First-principles data

Q: What does HSE06 + Boltzmann transport with a constant mean free path give for LuTl₃ in Pm3̄m, #221 (structure optimized with r2SCAN) (remark: not checked against measurements)?
A: The transverse orbital magnetoresistance Δρ/ρ (averaged over three axes, with field times mean free path at 100 T nm) is 3.1 %, the transverse orbital magnetoresistance Δρ/ρ (averaged over three axes, with field times mean free path at 1000 T nm) is 56 %, the longitudinal orbital magnetoresistance Δρ/ρ (averaged over three axes, with field times mean free path at 100 T nm) is 1.7 % and the longitudinal orbital magnetoresistance Δρ/ρ (averaged over three axes, with field times mean free path at 1000 T nm) is 30 %.

Task: estimate the PBEsol result for the jump of one solute Ir atom into a neighboring Rh vacancy in Rh in Fm-3m (2.69 Å jump with fractional vector 0, 0.5, 0.5) (remark: not checked against measurements).
Answer: energy barrier 2.40 eV

Task: estimate the r2SCAN-D4//ωB97X-D3(BJ) result for the gas-phase dissociative electron attachment e⁻ + SiHMe3 → SiMe3 + H⁻ (remark: not checked against measurements).
Answer: thermochemical threshold energy at 0 K 3.13 eV

Task: estimate the RPA+rSE@PBEsol//r2SCAN+rVV10 result for acetic acid adsorbed on chlorinated monoclinic HfO2(-111), with 2.3 terminal Cl and 6.9 bridging Cl per nm² (coverage 0.76 per nm², intact) (remark: not checked against measurements).
Answer: adsorption energy (negative if bound) -0.71 eV